- clean (0001) surface of ruthenium, tetrakis(dimethylamido)hafnium adsorbed on a full inhibitor layer of CF3COOH (bound by CF3COOH → C2O2F3* + ½ H2; 6.3 per nm²), 1.57 nm² surface unit cell: r2SCAN+rVV10 (remark: the adsorbed precursor is ionized, so this holds only at about one per cell) minimum H(molecule)–F(inhibitor) distance 2.43 Å, height of the precursor Hf atom above the topmost heavy atom of the undisturbed layer 3.5 Å, Bader charge of the adsorbate 0.44 e
- bare TiN(100), bis(ethylcyclopentadienyl)ruthenium adsorbed on a full inhibitor layer of CF3COOH (bound by CF3COOH → C2O2F3* + ½ H2; 5.6 per nm²), 1.78 nm² cell: r2SCAN+rVV10 minimum H(molecule)–F(inhibitor) distance 2.40 Å, height of the precursor Ru atom above the topmost heavy atom of the undisturbed layer 3.6 Å, Bader charge of the adsorbate 0.31 e